Compound & Symmetry & Case & Functional & Remark & Result & experiment \\
\hline
O4Ru & C2/c, monoclinic & uniaxially strained by -1.6% along [001] & r2SCAN+D3(BJ) & - & lattice parameter along the a axis 9.152 Å; lattice constant b 4.321 Å; c 8.139 Å; density ρ 3.796 g/cm^3; nearest-neighbor distance averaged over all atoms 1.688 Å; shortest O nearest-neighbour distance 1.688 Å & unstrained O4Ru (monoclinic, C2/c): density = 3.29 g/cm³ (298 K) \\
Na2MoCl3Br3 & R3m & - & PBE & - & formation energy per atom -1.13 eV atom⁻¹ & - \\
BrCsGeI2 & C2, monoclinic & - & LDA & - & harmonic mean of the directional hole effective masses 0.373 m_0 & - \\
InScN2 & P-4m2 & - & PBEsol & - & atomic volume 14.8 Å3/atom & - \\
FeMnNi5Pt & P4/mmm, tetragonal & ε_biax = -3% in the (100) plane & optB88-vdW & - & density of states N(E) averaged over approximately EF ± 0.2 eV 0.828 states/eV per atom; spin polarization around the Fermi energy -28.47 %; maximum site-projected spin moment 3.095 μB & - \\
BaO9Sr2Ti3 & P4/mmm, tetragonal & ε_biax = +0.8% in the (001) plane & PBEsol & - & atomic volume 12.1 Å3/atom & - \\
Cd6S3Se2Te & Cm, monoclinic & -1.5% strain along the [001] axis, no transverse cell relaxation & PBEsol & doubtful: the differences between the cells may be largely numerical noise or rounding & harmonic mean of the directional hole effective masses 0.231 m_0 & - \\
CuGaLaS4 & I4mm, tetragonal & under 15 GPa pressure & PBEsol & - & density of states N(E) averaged over approximately EF ± 0.2 eV 0.374 states/eV per atom & - \\
Hf2O8PbSi & Imm2, orthorhombic & - & PBEsol & - & density ρ 8.606 g/cm^3; nearest-neighbor distance averaged over all atoms 1.917 Å; lattice parameter along the a axis 6.627 Å; lattice constant b 6.716 Å; c 6.245 Å; mean Pb-site bond distance (CN = 6) 2.162 Å & - \\
CdMgS6Zn4 & R3m, rhombohedral & - & MACE-MPA-0 (machine-learned potential) & - & polycrystalline shear modulus in the Voigt-Reuss-Hill approximation 25.16 GPa; VRH-averaged elastic modulus E 66.62 GPa; C11 98.85 GPa; C12 48.07 GPa; C13 38.72 GPa; C33 119.5 GPa & - \\
NbO6SnSr2 & P4/mmm, tetragonal & - & AM05 & - & formation energy per atom -2.53 eV atom⁻¹ & - \\
Ag2CoSn & Pm, monoclinic & AFM, alternating (010) planes & WC & - & density of states N(E) averaged over approximately EF ± 0.4 eV 0.754 states/eV per atom; maximum site-projected spin moment 1.416 μB & - \\
TaTi & Cmmm, orthorhombic & - & PET-OMAD-S (machine-learned potential) & - & lowest optical-branch frequency at the BZ center (negative for an imaginary mode) 14.98 1/cm & - \\
InGaSSe & P-3m1 & +3.6% biaxial strain in the (0001) plane, other dimensions held & PBE+D3(BJ) & without LO-TO splitting & highest-frequency Γ mode without LO–TO splitting 277 1/cm & - \\
N6Ta5W & C2/m, monoclinic & - & MACE-MPA-0 (machine-learned potential) & without LO-TO splitting & highest-frequency Γ mode without LO–TO splitting 484 1/cm & - \\
MgO2Zn & P3m1, trigonal & P3m1-type order, 50% pairs of dissimilar atoms & PBEsol & - & atomic volume 11.8 Å3/atom & - \\
PtNi3Si4 & Pm & -1.5% biaxial strain in the (100) plane & PBE & - & maximum first-shell bond length around nickel 2.790 Å; relative change in the (100) interplanar spacing 1.324 % & - \\
InSb & - & +1% strain along the [001] axis, no transverse cell relaxation & HSE06+D3(BJ) & - & calculated band gap 0.00 eV & unstrained InSb (ZnS type, F-43m): band gap = 0.17 eV (298 K) \\
KO2SSb & P4mm, tetragonal & - & MACE-MPA-0 (machine-learned potential) & - & atomic volume 19.6 Å3/atom & - \\
In2ClI & Amm2 & +3.6% biaxial strain in the (001) plane, other dimensions held & GLLB-SC & - & harmonic mean of the directional hole effective masses 0.386 m_0 & - \\
CaIn2 & Fd-3m, cubic & - & r2SCAN & - & lowest optical-branch frequency at the BZ center (negative for an imaginary mode) 39.72 1/cm & - \\
FeGaO6Sb2 & R3, rhombohedral & ε_biax = -2% in the (0001) plane & PBEsol & - & relative change in the (0001) interplanar spacing 0.740 % & - \\
AuScBr4 & C2/m & - & r2SCAN & doubtful: it includes the strain energy of another functional's geometry & formation energy per atom -1.36 eV atom⁻¹ & - \\
Al2BGaSb4 & Pm, monoclinic & - & MACE-MPA-0+D3(BJ) (machine-learned potential) & - & formation energy per atom 0.11 eV atom⁻¹ & - \\